Calculated properties

r2SCAN run on Au4CaScZn2 (#166) finished: mean net atomic charge of Ca from Bader analysis = 1.43 e, mean net atomic charge of Sc from Bader analysis = 1.68 e, mean net atomic charge of Au from Bader analysis = -0.98 e, mean net atomic charge of Zn from Bader analysis = 0.40 e
r2SCAN+rVV10 run on KRbSeSiTe2 (#12) finished: mean net atomic charge of Rb from Bader analysis = 0.81 e, mean net atomic charge of K from Bader analysis = 0.82 e, mean net atomic charge of Si from Bader analysis = 1.34 e, mean net atomic charge of Te from Bader analysis = -0.83 e, mean net atomic charge of Se from Bader analysis = -1.31 e
r2SCAN run on HSiTa2 (#140) finished: mean net atomic charge of Ta from Bader analysis = 0.97 e, mean net atomic charge of Si from Bader analysis = -1.29 e, mean net atomic charge of H from Bader analysis = -0.66 e
r2SCAN+rVV10 run on Br6CuI2Tl (#2) finished: mean net atomic charge of Tl from Bader analysis = 0.81 e, mean net atomic charge of Cu from Bader analysis = 0.80 e, mean net atomic charge of I from Bader analysis = 0.29 e, mean net atomic charge of Br from Bader analysis = -0.37 e
r2SCAN run on CaLaZn4 (F-43m) finished: mean net atomic charge of Ca from Bader analysis = 1.28 e, mean net atomic charge of La from Bader analysis = 1.14 e, mean net atomic charge of Zn from Bader analysis = -0.60 e
r2SCAN run on Cu2P4Sr (#139) finished: mean net atomic charge of Sr from Bader analysis = 1.51 e, mean net atomic charge of Cu from Bader analysis = 0.18 e, mean net atomic charge of P from Bader analysis = -0.47 e
r2SCAN+rVV10 run on P3SeTe3Y8 (#166) finished: mean net atomic charge of Y from Bader analysis = 1.59 e, mean net atomic charge of P from Bader analysis = -2.21 e, mean net atomic charge of Te from Bader analysis = -1.51 e, mean net atomic charge of Se from Bader analysis = -1.57 e
r2SCAN+rVV10 run on Bi3S4Cl (C2/m) finished: mean net atomic charge of Bi from Bader analysis = 1.42 e, mean net atomic charge of S from Bader analysis = -0.89 e, mean net atomic charge of Cl from Bader analysis = -0.71 e
r2SCAN+rVV10 run on C8H8O2 (#2) finished: mean net atomic charge of C from Bader analysis = 0.19 e, mean net atomic charge of H from Bader analysis = 0.13 e, mean net atomic charge of O from Bader analysis = -1.25 e
r2SCAN+U run on MoO4Y (#15) finished: mean net atomic charge of Y from Bader analysis = 2.30 e, mean net atomic charge of Mo from Bader analysis = 2.60 e, mean net atomic charge of O from Bader analysis = -1.23 e
r2SCAN run on Cs2NpO6Pt (#139) finished: mean net atomic charge of Cs from Bader analysis = 0.88 e, mean net atomic charge of Pt from Bader analysis = 1.40 e, mean net atomic charge of Np from Bader analysis = 2.80 e, mean net atomic charge of O from Bader analysis = -1.00 e
r2SCAN run on Ba2Ir2Ge2B (C2/m) finished: mean net atomic charge of Ba from Bader analysis = 1.29 e, mean net atomic charge of Ir from Bader analysis = -1.17 e, mean net atomic charge of Ge from Bader analysis = -0.22 e, mean net atomic charge of B from Bader analysis = 0.21 e
r2SCAN+rVV10 run on C8H10Cl2O4Pb2 (#14) finished: mean net atomic charge of Pb from Bader analysis = 1.45 e, mean net atomic charge of H from Bader analysis = 0.02 e, mean net atomic charge of C from Bader analysis = 0.43 e, mean net atomic charge of O from Bader analysis = -1.29 e, mean net atomic charge of Cl from Bader analysis = -0.68 e
r2SCAN+rVV10 run on C9H7CrNO3 (#2) finished: mean net atomic charge of N from Bader analysis = -1.28 e, mean net atomic charge of H from Bader analysis = 0.21 e, mean net atomic charge of Cr from Bader analysis = 1.19 e, mean net atomic charge of C from Bader analysis = 0.27 e, mean net atomic charge of O from Bader analysis = -1.25 e
r2SCAN run on AuNi6Sc12 (#204) finished: mean net atomic charge of Sc from Bader analysis = 1.28 e, mean net atomic charge of Ni from Bader analysis = -1.87 e, mean net atomic charge of Au from Bader analysis = -3.15 e
r2SCAN+rVV10 run on Cl2HY (#194) finished: mean net atomic charge of Y from Bader analysis = 2.07 e, mean net atomic charge of H from Bader analysis = -0.63 e, mean net atomic charge of Cl from Bader analysis = -0.72 e
r2SCAN run on BiO2Tb2 (#139) finished: mean net atomic charge of Tb from Bader analysis = 2.02 e, mean net atomic charge of Bi from Bader analysis = -1.23 e, mean net atomic charge of O from Bader analysis = -1.40 e
r2SCAN+U run on CrF6Tc (#12) finished: mean net atomic charge of Cr from Bader analysis = 2.05 e, mean net atomic charge of Tc from Bader analysis = 2.09 e, mean net atomic charge of F from Bader analysis = -0.69 e
r2SCAN+rVV10 run on As2GeSr (#122) finished: mean net atomic charge of Sr from Bader analysis = 1.46 e, mean net atomic charge of Ge from Bader analysis = 0.49 e, mean net atomic charge of As from Bader analysis = -0.98 e
r2SCAN run on Sc6AsSe3S2 (C2/m) finished: mean net atomic charge of Sc from Bader analysis = 1.61 e, mean net atomic charge of As from Bader analysis = -1.89 e, mean net atomic charge of Se from Bader analysis = -1.45 e, mean net atomic charge of S from Bader analysis = -1.72 e
r2SCAN run on ordered Mg0.75Zn0.25Au (#123) finished: mean net atomic charge of Mg from Bader analysis = 1.62 e, mean net atomic charge of Au from Bader analysis = -1.36 e, mean net atomic charge of Zn from Bader analysis = 0.56 e
r2SCAN run on Ag2Au3Pt2 (#12) finished: mean net atomic charge of Pt from Bader analysis = -0.15 e, mean net atomic charge of Ag from Bader analysis = 0.28 e, mean net atomic charge of Au from Bader analysis = -0.09 e
r2SCAN+rVV10 run on CsRbSb2Se4 (#5) finished: mean net atomic charge of Cs from Bader analysis = 0.79 e, mean net atomic charge of Rb from Bader analysis = 0.82 e, mean net atomic charge of Sb from Bader analysis = 0.93 e, mean net atomic charge of Se from Bader analysis = -0.87 e
r2SCAN run on PPaRu (#187) finished: mean net atomic charge of Pa from Bader analysis = 1.73 e, mean net atomic charge of Ru from Bader analysis = -0.73 e, mean net atomic charge of P from Bader analysis = -0.99 e